r²SCAN+rVV10 run on triclinic Ag2CdSiTe3Se [#1] finished: ΔHf = -0.2 eV per atom
HSE06 run on tetragonal Ga2GeSe [#122] finished: calculated band gap = 1.1 eV
r²SCAN+rVV10 run on orthorhombic thallium(III) sulfide (Tl2S3) [#36], (110) slab finished: surface energy γ = 0.3 J/m^2
r2SCAN run on monoclinic Ca2Mg5Si8O22F2 [#12] finished: modulus of rigidity = 60 GPa, Young's modulus E = 147 GPa
r2SCAN run on tetragonal Zn2SnSe4 [#82] finished: ΔHf = -0.6 eV per atom
HSE06 run on monoclinic Ca2Fe7O11 [#12] finished: calculated band gap = 1.5 eV
HSE06 run on Ba3SrSb2O9 [P-1] finished: calculated direct gap Eg^dir = 5.24 eV
r²SCAN+U run on Mg6MnO8 [Fm-3m] finished: crystallographic density Dx = 3.73 g/cm3, energy relative to competing phases = -13 meV per atom
r2SCAN run on monoclinic TiNb5C4 [#12] finished: magnetic moment per atom = 0.0 Bohr magnetons per atom
r2SCAN run on monoclinic Ca5MnO6(101) surface [#12] finished: surface energy γ = 0.8 J/m^2
the RPA on a reaction (on r²SCAN's orbitals, with some energies from r²SCAN) run on wurtzite-derived zinc silicon nitride (remark: with the correction of another form of a product) finished: −ΔE_RPA for O2 uptake = 6.04 eV per molecule
r2SCAN run on monoclinic copper pyroarsenate (Cu2As2O7) [#15] finished: magnetic moment per atom = 0.0 Bohr magnetons per atom